Calculated properties

Formula & Symmetry & Method & Density of states N(E) averaged over approximately E$_{F}$ ± 0.4 eV [states/eV per atom] \\
\hline
Hf$_{3}$Zr$_{14}$WP$_{18}$ & C2 & r2SCAN & 0.498 \\
Mg$_{3}$Zr$_{2}$Ga$_{3}$ & Pmmm & LDA & 0.358 \\